Within DFT (r2SCAN), LiLuMo2O8(110) (I-4) is found to have a surface energy γ of 0.77 J/m².
Within DFT-PBEsol, Ba2C12HF (P-6m2) is found to have a phonon-limited resistivity along the most conductive direction at 300 K of 6.79 uOhm cm, a resistivity anisotropy ρ_max/ρ_min of 153.11, an electron-phonon resistivity at 77 K in the Ziman approximation of 1.53 uOhm cm, a temperature coefficient of the phonon-limited resistivity at 300 K of 0.536 % per K, a Drude scattering time τ at 300 K of 26.5 fs and a Drude plasma frequency ωp from PBEsol of 4.27 eV.
YGe3 (Cmcm) was studied in DFT (r2SCAN), where its magnetic moment per atom equals 0.00 μB/atom.
Sc3Si5 (P-62m) was studied in the RPA on the rivals' mixture (on r²SCAN's orbitals), where its energy above the mixture of competing phases (RPA) equals 56 meV atom⁻¹.
Dy2IrAg (Fm-3m) was studied in DFT (r2SCAN), where its formation energy equals -0.68 eV per atom.
Within a fit to the RPA's screening (on r²SCAN's bands), SrThP2 (I4_1/amd) is found to have an inverse screening length of 1.25 Å⁻¹.
Ca2ZnSiTe (P6_3/mmc) (temperature: 300) was studied in DFT (r2SCAN) (remark: without scattering by electrons), where its maximum directional lattice thermal conductivity at 300 K from the Boltzmann transport equation with r2SCAN equals 4.77 W m-1 K-1, its isotopically pure average lattice thermal conductivity at 300 K (r2SCAN, BTE) equals 4.43 W m-1 K-1, its r2SCAN phonon thermal conductivity in the a direction at 300 K from Boltzmann transport theory equals 4.77 W m-1 K-1, its r2SCAN lattice thermal conductivity κL in the b direction at 300 K from the phonon Boltzmann equation equals 4.77 W m-1 K-1 and its κph ∥ c (300 K, BTE, r2SCAN) equals 3.19 W m-1 K-1.
Mg4SnW2O12 (R-3) was studied in DFT (r2SCAN), where its density equals 6.39 g/cm³, its energy above the lowest-energy combination of other phases equals 56 meV atom⁻¹ and its cohesive energy equals 5.70 eV per atom.